formula, space group, method, elastic stiffness c44 [GPa], Poisson's ratio (Voigt–Reuss–Hill average), "speed of sound (longitudinal, polycrystalline) [km s⁻¹]", polycrystalline shear wave velocity [km s⁻¹], Debye temperature (elastic) [K]
trigonal BaCaCu2As2, No. 164, PET-OMAD-S (machine-learned potential), 36.85, 0.230, 4.438, 2.629, 311.0